First-principles data

With r²SCAN, we obtain for Ni2SO in P4/mmm (remark: doubtful) a density of states within about 0.2 eV of the Fermi level of 0.746 states/eV per atom and a mean Fermi velocity of 4.960 10⁵ m/s.
Calculations on D023 zirconium trialuminide (ε_biax = +3% in the (001) plane) with EAM (force field) yield an energy relative to the unstrained cell of 0.818 meV/atom and a mean in-plane stress, positive in tension of 0.090 GPa.
With PBEsol, we obtain for Nb2WMo2 in R-3m a density of states within about 0.2 eV of the Fermi level of 0.527 states/eV per atom.
With PBE, we obtain for ordered Ge0.5Si0.5O2 in C2, #5 (ε_biax = +1.6% in the (001) plane) a volume of 16.4 Å³ per atom.
With optB88-vdW, we obtain for CaPdCoP2 in I-4m2, #119 a calculated band gap of 0.00 eV.
With GLLB-SC, we obtain for Ba2BiSbO6 in Fm-3m (+2.4% biaxial strain in the (001) plane, other dimensions held) a hole mass (harmonic mean over directions) of 0.691 m_e.
With PBEsol, we obtain for ordered AlP0.2As0.8 in I-4, #82 (ε_biax = -3% in the (001) plane) an energy relative to the unstrained cell of 15.02 meV/atom and a mean in-plane stress, positive in tension of -3.666 GPa.
Calculations on rocksalt magnesium monosulfide with PBE0@PBE yield a calculated band gap of 4.54 eV.
With PBE, we obtain for Zr3Si3N8 in R3, #146 (ε_[0001] = -0.5%, uniaxial) a mean electron effective mass of 0.96 electron masses.
Calculations on LiCr2InF8 in I422, #97 with PBEsol yield a net magnetic moment of 0.67 μB per atom.
With PBEsol, we obtain for Al6Sb5As in Pm, #6 (under uniaxial strain of +3% in the [100] direction, other dimensions fixed) a calculated smallest direct gap of 0.521 eV.
Calculations on ordered Hf0.5Zr0.5Sn0.5Si0.5O4 in Pmmm, #47 (+6.75% [010]/[100] shear strain) with HSE06@PBE yield a calculated band gap of 3.62 eV.
With PBEsol, we obtain for LaAgOS in P3m1 (+1.2% uniaxial strain along [1-100]) a mean transverse strain of -0.535 %.
With PBE, we obtain for In2AlPSb2 in C2/m, #12 (at p = 4 GPa) a density of states within about 0.4 eV of the Fermi level of 0.303 states/eV per atom.
With PET-OMat-S (machine-learned potential), we obtain for CuFe2O4 (cupric ferrite) in Fd-3m, #227 a bulk modulus of 160 GPa.
With SevenNet-0+D3(BJ) (machine-learned potential), we obtain for Si4N4SO in Cm a lowest optical phonon at the zone centre (negative if imaginary) of 117.4 cm⁻¹.
With PBE, we obtain for Mn3Ni in Pm-3m, #221 (remark: not the ground state; doubtful) a density of states within about 0.2 eV of the Fermi level of 1.247 states/eV per atom.
With SCAN, we obtain for AgCrSSe in R3m, #160 (at p = 1.5 GPa) a calculated band gap of 0.97 eV.
Calculations on Bi2RuFeO6 in R3, #146 with PET-OMat-S (machine-learned potential) yield a bulk modulus of 103 GPa.
Calculations on ordered GaSe0.75S0.25 in P3m1, #156 with r2SCAN+D3(BJ) yield a volume of 23.7 Å³ per atom.
Calculations on Hf2Ti2CN3 in Cm, #8 (ε_biax = +0.8% in the (001) plane) with PBE yield a density of states within about 0.2 eV of the Fermi level of 0.368 states/eV per atom, an energy relative to the unstrained cell of 2.261 meV/atom and a mean in-plane stress, positive in tension of 4.206 GPa.
Calculations on AgCrTe2 in R3m (+3% biaxial strain in the (0001) plane, other dimensions held) with r2SCAN+rVV10 yield a largest spin moment on one atom of 3.285 μB, an energy relative to the unstrained cell of 16.07 meV/atom and a mean in-plane stress, positive in tension of 3.081 GPa.
With r2SCAN+D4, we obtain for cubic antimony sesquioxide (ε_biax = -0.5% in the (001) plane) (remark: doubtful) a hole mass (harmonic mean over directions) of 1.951 m_e.
Calculations on AgBiNb2O6 in Pmm2, #25 with LAK yield a mean electron effective mass of 0.44 electron masses.